Computed values

Task: estimate the RPBE//r²SCAN+rVV10 result for the etch reaction SnF4(s) + PEt3(g) → SnF4(PEt3)(g) of SnF4 bulk [I4/mmm] (remark: only r2SCAN+rVV10 has a lab check's verdict).
Answer: overall reaction energy, normalized per atom removed -0.82 eV

Task: estimate the ωB97M-V//r²SCAN+rVV10 result for the reaction Zr* + 4 F* + CH3CN(g) → Zr vacancy + ZrF4(CH3CN)(g) at a top Zr atom (originally bonded to 6 F; already out on the surface, 6.4 Å from its lattice site) on fluorinated monoclinic ZrO2(-111) surface at a F coverage of 18.0 nm⁻² (with surface reconstruction, 1.33 nm² surface cell) (remark: not checked against measurements; the surface has many rebuilt forms, and lower ones may exist; the surface is metastable, as it has a lower form).
Answer: overall reaction energy, normalized per atom removed 1.74 eV

Q: What does HSE06-D3(BJ)//r²SCAN+rVV10 give for the reaction Hf* + 4 F* + 3 NH3(g) → Hf vacancy + HfF(NH2)3(g) + 3 HF(g) at a top Hf atom (originally bonded to 6 F) on HfF4(100) (1.52 nm² cell) (remark: r2SCAN+rVV10 missed its lab check on which materials etch)?
A: The overall reaction energy, normalized per atom removed is 6.67 eV.

Task: estimate the rev-vdW-DF2//r²SCAN+rVV10 result for the etch reaction 1/2 La2O3(s) + 3 HCl(g) + pyridine(g) → LaCl3(py)(g) + 1.5 H2O(g) (py = pyridine) of La2O3 bulk [P-3m1] (remark: only r2SCAN+rVV10 has a lab check's verdict).
Answer: overall reaction energy, normalized per atom removed -0.80 eV

Q: What does HSE06-D3(BJ)//r²SCAN+rVV10 give for the reaction Co* + 2 Cl* + 2 HCOOH(g) → Co(HCOO)2(g) + 2 HCl(g) at the added Co atom (originally bonded to 4 Cl) on CoCl2 (10-14) with one CoCl2 unit added (1.49 nm² surface cell) (remark: r2SCAN+rVV10 missed its lab check on which materials etch)?
A: The overall reaction energy, normalized per atom removed is 1.84 eV.

Task: estimate the rev-vdW-DF2//r²SCAN+rVV10 result for the reaction Pb* + 2 F* + 2 HBr(g) → Pb vacancy + PbBr2(g) + 2 HF(g) at a top Pb atom (originally bonded to 7 F) on β-phase PbF2(111) (1.35 nm² surface cell) (remark: r2SCAN+rVV10 missed its lab check on which materials etch; may include a rearrangement of the surface; the vacancy's form may be peculiar to r2SCAN+rVV10).
Answer: overall reaction energy, normalized per atom removed 2.17 eV